Calculated properties

formula  symmetry  system  method  remark  result
HfO2  Pca2_1, No. 29  Ti(Hf)–C(O) complex, charge +1, spin 1/2, on the O site with 3 Hf at a mean 2.10 Å, about C1 symmetry, nucleus: Ti with 6 O at 1.92 to 2.20 Å and 1 C at 1.94 Å, part of the defect, 1.94 Å from the atom with the most spin  HSE06  transition-metal guests' couplings missed their lab check; this charge is never the stable one; much of the isotropic part may be the PAW potential's error; the electron may be partly the host's own; the orbital term is left out, and may be large  ⁴⁷Ti Fermi contact term a_iso 5.08 MHz
interstitial H near the interface of Al2SiO5 on GaN(0001)  -  0.3 Å into the GaN from interface 2, the N face, (000-1), of GaN against Al2SiO5, bonded to 1 N at charge +1, bonded to 1 Si at charge -1  TASK  one site in one model; one charge is only metastable; the H stays a proton, with its electrons on the stack's own atoms; the same calculation in HSE06 missed its lab check  defect transition level (+1/0) above E_V of GaN 3.61 eV
vapor-phase ligand metathesis of SiH3N(CH3)2 with SiCl(CH3)3 giving SiH2ClN(CH3)2 and SiH(CH3)3  -  -  ωB97M-V//ωB97X-D3(BJ)  -  κ_Eckart (highest TS, 100 °C) 1; κ_Eckart (highest TS, 200 °C) 1; κ_Eckart (highest TS, 300 °C) 1; κ_Eckart (highest TS, 400 °C) 1
hydroxylated bixbyite Y2O3(111), with 3.1 bridging OH per nm²  -  N atom (in C6H18N3Ti; bonded to 2 C and Ti) of the adsorbed product of the step O-H* + Ti(NMe2)4 → O-Ti(NMe2)3* + HNMe2, coverage 0.52 per nm²  HSE06 ΔSCF on r2SCAN+rVV10 geometries  not checked against measurements; the product may have lower forms  N 1s core-level shift with respect to N bound to 2 C and Ti in gaseous Ti(NMe2)4 -0.46 eV